Cu(CH3C(O)CHC(CH2)O)(P(CH3)3) adsorbed on Al/Cu-terminated θ-CuAl2(101) / rev-vdW-DF2 (remark: some starts fell apart, so it may be short-lived) / length of the longest C-O bond within the adsorbed species 1.34 Å / adsorbate Cu–P bond length 2.29 Å / length of the longest C-P bond within the adsorbed species 1.84 Å